Ti_Si substitutional defect at the coincidence-site interface of tetragonal-phase WSi$_2$(110) and N-terminated TiN(111), substituting on the most compressed Si site, one solute atom per 0.71 nm², matched at 4:9 surface cells, rotated by 0.2°, TiN strained by 1.2% and 0.4% / r2SCAN meta-GGA (remark: not checked against measurements; an idealized interface, with no sites tried inside the TiN) / solute segregation energy, referenced to a substitutional site in bulk WSi$_2$ (negative values favour segregation) -2.56 eV
Ni-for-W substitution at the (211) twin boundary in C11b WSi$_2$, substituting for W 1.6 Å from the boundary plane, one solute atom per 0.85 nm² / r2SCAN meta-GGA (remark: not checked against measurements) / solute segregation energy, referenced to a substitutional site in bulk WSi$_2$ (negative values favour segregation) -0.87 eV